First-principles data

[PET-OMat-S (machine-learned potential)] ordered W₀.₂₅Mo₀.₇₅S₂ (P6̄m2) (remark: doubtful: it includes the strain energy of another functional's geometry): formation energy from the elements = -0.86 eV/atom
[PBE+U] potassium neodymium vanadium oxide KNdV₃O₈ (R3̄): formation energy from the elements = -2.52 eV/atom
[DFT-PBE] rutile-type ruthenium oxide, +2.4% isotropic strain within the (001) plane: DOS near EF (about ±0.2 eV) = 0.699 states/eV per atom
[revPBE] hafnium scandium nitride HfSc₃N₄ (Pm3̄m), ε_[001] = +1.5%, uniaxial: DOS near EF (about ±0.2 eV) = 0.151 states/eV per atom, ΔE vs. the undeformed cell = 2.725 meV/atom, σ_uniaxial (tensile > 0) = 4.806 GPa